monoclinic SnMgNa<sub>2</sub>S<sub>4</sub> (space group No. 10) / r²SCAN / total magnetic moment per atom 0.0 Bohr magnetons per atom
NdRu2Ge2 (space group I4/mmm) / GGA-PBE / atomic volume 19 Å^3/atom
tetragonal Ti<sub>2</sub>Ca<sub>2</sub>O<sub>5</sub>Cl<sub>2</sub> (space group No. 139) / optB86b-vdW / calculated density 3.22 g cm⁻³ / energy above the convex hull of competing phases 6 meV per atom
monoclinic Co<sub>3</sub>Si<sub>4</sub>O<sub>12</sub> (space group No. 12) / r2SCAN+U (remark: the magnetic order is undecided) / site magnetic moment (max.) 2.58 μB / μ<sub>0M</sub> 0.16 T / energy gain of the FM state over the most stable alternative spin configuration 0.0 meV per magnetic atom
monoclinic SiAs<sub>2</sub>S<sub>5</sub> (space group No. 5) / r2SCAN+rVV10 / calculated density 2.45 g cm⁻³ / energy above the convex hull of competing phases 55 meV per atom / cohesive energy 3.62 eV atom⁻¹
tetragonal CoCs<sub>5</sub>Cl<sub>4</sub>F<sub>4</sub> (space group No. 123) / r2SCAN+U / site magnetic moment (max.) 3.05 μB / μ<sub>0M</sub> 0.00 T / energy gain of the FM state over the most stable alternative spin configuration -112 meV per magnetic atom
triclinic AlSi<sub>2</sub>O<sub>6</sub>H (space group No. 2), start: r²SCAN / GW (G0W0 from r2SCAN) / calculated VBM–CBM gap 9.4 eV
hexagonal La<sub>2</sub>BaO<sub>4</sub> (space group No. 194) / r²SCAN / atomic volume 18 Å^3/atom
triclinic As<sub>4</sub>S<sub>5</sub>I<sub>2</sub> (space group No. 1) / r2SCAN+D4 / atomic volume 31 Å^3/atom
gamma-ZrH / GGA-PBE / calculated density 5.84 g cm⁻³ / energy above the convex hull of competing phases -1 meV per atom / cohesive energy 4.66 eV atom⁻¹ / DOS at the Fermi level 0.52 per eV per atom
NiBeB (space group Pnma), no spin / r²SCAN / E<sub>f</sub> -0.2 eV atom⁻¹
Mg4CoNi3Si4 (space group P-42m) / r²SCAN / E<sub>f</sub> -0.4 eV atom⁻¹
tetragonal Fe<sub>2</sub>Ba<sub>4</sub>Te<sub>4</sub>Br<sub>5</sub> (space group No. 87) / r2SCAN+rVV10 / site magnetic moment (max.) 3.24 μB / μ<sub>0M</sub> 0.00 T / energy gain of the FM state over the most stable alternative spin configuration -165 meV per magnetic atom
tetragonal InTlNa<sub>2</sub>Te<sub>4</sub> (space group No. 82) / HSE06 / total magnetic moment per atom 0.0 Bohr magnetons per atom
rhombohedral CuCsF<sub>6</sub> (space group No. 148) / HSE06 / calculated VBM–CBM gap 2.9 eV
cubic Ru<sub>2</sub>Y (space group No. 227) / r²SCAN / calculated VBM–CBM gap 0.0 eV [expt.: Ru2Y (C14, P63/mmc): band gap = 0 eV (a metal, no gap)]